Q: What does HSE06 ΔSCF on r²SCAN+rVV10 geometries give for a C atom (in C2H3O2; bonded to 3 H and C) of reacted acetic acid (split into C2H3O2 (on In and Zn) and H (on O)) on pristine surface of amorphous InGaZnO$_4$ (adsorbed at an areal density of 0.86/nm²) (remark: not checked against measurements; one small patch, and a learned potential made the glass; other products may be lower)?
A: The C 1s CLS vs. the C site with 3 H and one C as bonded neighbors in gas-phase AcOH is -0.32 eV.

Q: What does ωB97M-V/SMD//B3LYP-D4 give for OH⁻ attack on Si(GeH$_3$)$_2$(OH)–H (molecular model of SiGe) in water with rupture of the Si–H bond (microsolvated by 3 extra waters, 1 mol/L etchant, associative route) (remark: this method missed its lab check)?
A: The electronic energy of the product complex relative to the isolated reactants is -130.5 kJ/mol.

Task: estimate the scalar-relativistic r²SCAN result for an isolated Kr⁰–Hg⁰ atom pair (head-on impact, CM-frame energies, lowest electronic state obtained) (remark: not checked against measurements).
Answer: apsis of the collision at 1000 eV 0.713 Å and apsis of the collision at 3000 eV 0.519 Å

Task: estimate the r²SCAN result for an O atom (bonded to 3 In; 3.52 Å from the defect) at an O vacancy (charge 0; the missing O was bonded to 3 In and 1 Ga; nearest metals In at 2.1 Å, In at 2.1 Å, Ga at 2.2 Å, In at 2.4 Å and In at 2.6 Å) in amorphous InGaZnO_x (In/Ga/Zn molar ratio 3/1/1) (remark: not checked against measurements; a learned potential made the glass; it may ionize in a larger cell; with the core hole its sign may differ).
Answer: O 1s XPS binding energy shift (initial-state approximation) referenced to the mean of all O sites in the defect-free film -0.45 eV and initial-state O 1s core-level shift (CLS) from the same atom's binding energy in the pristine structure 0.03 eV

Task: estimate the RPBE + transition-state theory with r²SCAN vibrations result for the Rh-site vacancy at the Rh/Si-terminated surface of the MnP-type RhSi(010) slab (ideal bulk-truncated surface) (remark: the same calculation in r2SCAN missed its lab check on pure metals' adatoms).
Answer: lg D$_{defect}$ (D in cm²/s, 300 °C, along [100]) -8.2, decimal logarithm of the thickness-weighted surface mass diffusivity δD in cm³/s at 100 °C, [100] direction, in the stoichiometric crystal -29.1, decimal logarithm of the thickness-weighted surface mass diffusivity δD in cm³/s at 300 °C, [100] direction, in the stoichiometric crystal -21.6 and decimal logarithm of the thickness-weighted surface mass diffusivity δD in cm³/s at 400 °C, [100] direction, in the stoichiometric crystal -19.6

Q: What does ωB97M-V/SMD//B3LYP-D4 give for F⁻ attack on B(OH)$_2$–OSi(OH)$_3$ with B–O bond rupture in water (molecular model of borosilicate glass) (plus 3 explicit H2O, etchant conc. 1 M, proceeding associatively on a path other than the lowest found) (remark: this method missed its lab check)?
A: The Gibbs free energy barrier at 25 °C (largest rise from the reactants or any preceding minimum) is 75.1 kJ/mol.

Q: What does PBE0-D3(BJ) give for the gas-phase reaction TaEt → Ta + Et (remark: spin-orbit coupling is treated only roughly)?
A: The bond-breaking enthalpy at 298 K is 195.6 kJ/mol and the ΔS$_{rxn}$ at 298 K and 1 bar is 112 J/(mol K).

Task: estimate the r²SCAN result for P42/nmc tetragonal HfO$_2$, Mg on 3.12% of cation sites, compensating O vacancies on 1.56% of O sites (epitaxially strained to the (111) plane of the polar phase at 0% biaxial strain, in its own lowest-energy orientation, single Hf$_{31}$MgO$_{63}$ SQS) (remark: the same calculation in r2SCAN+rVV10 missed its lab check; the tetragonal cell is distorted, and is tetragonal only on average).
Answer: energy difference from the polar Pca2_1 film, E − E$_{film}$(Pca2_1) 51.9 meV per formula unit

Q: What does harmonic transition-state theory on rev-vdW-DF2 give for the H-transfer step from adsorbed CH$_3$CC to the Ru(10$\bar{1}$1) surface, CH$_3$CC* → CH$_2$CC* + H* (remark: this method missed its lab check on barriers)?
A: The log10 of the forward rate coefficient in s⁻¹ at 200 °C is 6.6, the log10 of the forward rate coefficient in s⁻¹ at 300 °C is 7.6, the log10 of the forward rate coefficient in s⁻¹ at 400 °C is 8.4 and the log10 of the reverse rate constant in s⁻¹ at 300 °C, per site at unit coverages is 6.8.

Task: estimate the HISS result for N on O's site in monoclinic HfO2 in P21/c (on the O site with 3 Hf neighbours at a mean 2.08 Å, net spin 0 μB at charge +1 and 1 μB at charge 0) (remark: one charge is never the lowest (negative U); a lower electronic state was found; one vibration describes it poorly; the host also self-traps holes; such barriers missed their lab check, and real ones can be far lower).
Answer: classical thermal barrier for hole capture from the 1D configuration-coordinate model, starting charge state 0 0.08 eV

Q: What does r²SCAN on r²SCAN+rVV10 geometries give for one Xe atom in organosilica glass (SiCOH) with Si:CH3 = 3:1 (model composition Si$_{30}$C$_{10}$O$_{55}$H$_{30}$) (one amorphous cell, at the diffusion path's bottleneck, nearest atom 2.05 Å from its center in the gas-free matrix, minimum penetrant–matrix distance Xe–H 2.82 Å) (remark: not checked against measurements; the glass is a bond-switching model)?
A: The overall permeation barrier along the optimal minimum-energy path (MEP) through the glass, referenced to the isolated gas species is 1.12 eV and the bottleneck energy of the easiest diffusion path through the glass, relative to the most stable site is 1.08 eV.

Task: estimate the r²SCAN+rVV10 result for a C atom (bonded to 3 H and Si; C-Si 1.87 Å; one of 5 alike) of intact adsorbed SiMe3(NHSiMe3) on dried amorphous SiO$_2$ surface with strained, exposed Si and a free OH density of 1.4 nm⁻² (adsorbed at an areal density of 0.69/nm²) (remark: one small patch, and a learned potential made the glass; the surface is metastable, as it has a lower form).
Answer: r(C-H) 1.09 Å and height relative to the topmost heavy atom of the surface before adsorption 2.0 Å

Task: estimate the RPBE result for RuAl (CsCl-type) Σ7(321)[$\bar{1}$11] STGB with Cl substituted for Ru (areal solute density 1.0 atoms/nm²) (remark: not checked against measurements).
Answer: E$_{seg}$ at the most stable site vs. the same site type in bulk RuAl (negative if bound) -1.56 eV

Q: What does r²SCAN give for a peroxide defect formed by hole self-trapping (charge state +2) in a-In$_2$O$_3$ (remark: a learned potential made the glass; not checked against measurements, and a related check on crystals missed)?
A: The std. dev. of the (+2/0) CTL over VBM sites is 0.05 eV and the standard deviation among valence-band-edge sites of the +2/0 charge-state transition level referenced to the valence band maximum is 0.12 eV.

Q: What does ωB97M-V//r²SCAN+rVV10 give for B$_2$H$_6$ adsorbed on the clean β-Ga$_2$O$_3$(010) surface (adsorbed as the whole molecule, 0.73 per square nanometre) (remark: not checked against measurements; the surface is metastable, as it has a lower form; at best metastable, as a reacted form is lower in r2SCAN+rVV10)?
A: The adsorption energy, negative when adsorption is favourable is -0.67 eV.

Task: estimate the PBEsol result for C at the (221)[1$\bar{1}$0] Σ9 STGB of fcc Cu (areal solute density 1.3 atoms/nm²) (remark: the same calculation in r2SCAN missed its lab check).
Answer: minimum segregation energy over all sites, relative to the most stable bulk Cu site (negative if bound) -0.75 eV

Task: estimate the CCSD(T)//ωB97X-D3(BJ) result for the gas-phase dissociative electron attachment e⁻ + Fe(allyl) → Fe⁻ + allyl (remark: not checked against measurements; a ground state's spin is unsure).
Answer: thermochemical reaction threshold ΔE(0 K) 1.40 eV

Task: estimate the HSE06 ΔSCF on r²SCAN+rVV10 geometries result for a surface O atom (bonded to H and Al, and to W of the adsorbate; level with the adsorbate-free surface's top heavy atom) beside intact adsorbed WOCl4 on amorphous Al$_2$O$_3$ surface at a coverage of 7.2 OH per nm² (adsorbed at an areal density of 0.90/nm²) (remark: its lab check passed, but had no case like this; one small patch, and a learned potential made the glass; the surface is metastable, as it has a lower form; a bond of the surface opens).
Answer: O 1s binding energy (referenced to the vacuum level of the adsorbate-free surface, calibrated to one measured line) 537.24 eV and binding energy offset of the oxygen 1s photoemission peak from the substrate's own peak 1.25 eV

Q: What does ωB97M-V//ωB97X-D3(BJ) give for the gas-phase dissociation SiMe2Cl2 → SiMe2Cl + Cl (remark: not checked against measurements)?
A: The bond dissociation energy D_0 is 5.03 eV.

Q: What does CCSD(T)//ωB97X-D3(BJ) give for the gas-phase dissociative ionization e⁻ + SeOCl → SeCl + O⁺ + 2 e⁻ (remark: not checked against measurements)?
A: The thermochemical reaction threshold ΔE(0 K) is 17.43 eV.

Task: estimate the r²SCAN ΔSCF result for interstitial C in wurtzite AlN in P63mc (charge +4, atom: C with 3 N at 1.38 Å and 3 Al at 2.20 Å, part of the defect) (remark: such values missed their lab check; less sure, as charge may have moved towards the hole).
Answer: C 1s BE shift referenced to the carbon-on-nitrogen defect with charge -1 11.05 eV and C 1s XPS shift due to final-state effects (referenced to carbon substituting for nitrogen in the -1 charge state) 0.18 eV

Task: estimate the r²SCAN+rVV10 result for MeCHO adsorbed on Si(100)-(2×1), with one H on each dimer atom (adsorbed as the whole molecule, 0.85 per square nanometre) (remark: at best metastable, as a reacted form is lower in r2SCAN+rVV10).
Answer: energy cost of deforming the surface to its adsorbed geometry 0.01 eV, ΔE$_{def}$ of the adsorbate 0.01 eV, interaction energy (E$_{int}$) of the distorted fragments, adsorbate and surface -0.33 eV and E$_{ads}$,nl (nonlocal dispersion part of the adsorption energy) -0.18 eV

Q: What does HSE06-D3(BJ)//r²SCAN+rVV10 give for the reaction Ga (adatom) + In (top layer) → Ga (top layer) + In (adatom) (an adatom's exchange into the top layer) on clean InN (10$\bar{1}$0) (1.61 nm² slab cell) (remark: not checked against measurements; its electronic state is in doubt)?
A: The E$_{rxn}$ is -1.07 eV and the energy of reaction to the product, lowest-energy site found is -1.18 eV.

Q: What does r²SCAN give for a hydrogen interstitial defect next to sodium on the zinc site in ZnO (zinc oxide) (charge 0, Cs symmetry, local vibrational mode: the highest of 4, mainly a stretch of O-H)?
A: The harmonic vibrational frequency is 3576 cm⁻¹, the ω$_{harm}$ (defect H → D) is 2603 cm⁻¹ and the harmonic frequency ω with an O atom 0.97 Å away from the defect's H labeled as ¹⁸O instead of ¹⁶O is 3565 cm⁻¹.

Q: What does transition-state theory on r²SCAN+rVV10 give for the reaction C2H4(g) → C2H4* (addition to dangling bonds; one C atom bonds to each site) at the two atoms of one dimer (bare Ge and bare Ge) on otherwise H-covered Si(001)-2×1 (2.36 nm² cell) (remark: this method missed its lab check on barriers)?
A: The log k (base 10, s⁻¹) referenced to the adsorbed state, T = 800 °C is 10.9 and the log k (base 10, s⁻¹) referenced to the adsorbed state, T = 1000 °C is 11.1.

Q: What does r²SCAN+rVV10//rev-vdW-DF2 give for the reaction Cu(dmap)2* → Cu(dmap)* + dmap* on Al-terminated θ-CuAl2(001) precovered with 1.6 dmap per nm² (1.83 nm² cell, dmap: 1-dimethylamino-2-propoxide) (remark: the same calculation in rev-vdW-DF2 missed its lab check on clean surfaces' barriers; the surface itself rearranges; the layer rearranges into a higher form than its reference, and a lower one may exist; the barrier may be far too high, as the top wasn't joined to the reactant; no saddle, as the path falls straight to the products)?
A: The barrier along the proposed path, relative to the gas-phase reactant is -2.36 eV.

Task: estimate the r²SCAN+rVV10 result for a Cl atom (bonded to H, and to Rh of the surface) of intact adsorbed HCl on clean Rh(111) (adsorbed at an areal density of 1.01/nm²) (remark: at best metastable, as a reacted form is lower).
Answer: r(Cl-H) 1.29 Å, interatomic distance of the Cl-Rh bond (adsorbate to substrate) 2.52 Å and height relative to the topmost heavy atom of the surface before adsorption 2.6 Å

Task: estimate the ωB97M-V//ωB97X-D3(BJ) result for gaseous RuMe(CO) (name: carbonyl(methyl)ruthenium).
Answer: multiplicity of the electronic ground state 2

Q: What does r²SCAN give for AuGeLu in P6$_3$mc (crystal structure from r2SCAN)?
A: The ballistic conductance per unit area across the (0001) plane is 0.0443 ×10¹⁵ S/m², the ballistic conductance per unit area across the (10$\bar{1}$0) plane is 0.0660 ×10¹⁵ S/m², the ballistic conductance per unit area across the (11$\bar{2}$0) plane is 0.0681 ×10¹⁵ S/m² and the ballistic conductance per unit area across the (10$\bar{1}$1) plane is 0.0629 ×10¹⁵ S/m².

Q: What does HSE06 on r²SCAN geometries give for an In atom (bonded to 6 O; 3.09 Å from the defect) at interstitial H (charge +1; as a hydroxyl; nearest metals In at 2.5 Å, In at 2.7 Å, In at 2.8 Å, In at 2.8 Å and In at 2.9 Å) in amorphous oxide of In and Zn in the atomic ratio 5:1 (remark: such values missed their lab check, which had only other elements; a learned potential made the glass)?
A: The ¹¹⁵In C_Q is -188 MHz.

Task: estimate the r²SCAN+rVV10 result for an isolated slab with 2 metal-atom layers built from bulk ferroelectric Pca21 Hf$_{0.5}$Zr$_{0.5}$O$_2$ in the (010) orientation (polar axis c, Hf and Zr in alternate planes, in-plane lattice relaxed, with areas as cut, bare) (remark: not checked against measurements; the film left that phase as it relaxed, and what it became depends on the search).
Answer: average net cation charge from Bader analysis in cation layer 1 from the surface, mean of both surfaces 2.56 e

Task: estimate the scalar-relativistic CCSD(T) result for an isolated Al⁰–As⁰ atom pair (pair energy minus the sum of the isolated-atom energies, lowest state found) (remark: not checked against measurements).
Answer: interaction energy ΔE$_{int}$ at 0.5 Å 863.3 eV, interaction energy ΔE$_{int}$ at 0.6 Å 501.2 eV, interaction energy ΔE$_{int}$ at 0.7 Å 288.4 eV, interaction energy ΔE$_{int}$ at 0.8 Å 170.9 eV, interaction energy ΔE$_{int}$ at 0.9 Å 106.1 eV and interaction energy ΔE$_{int}$ at 1 Å 68.71 eV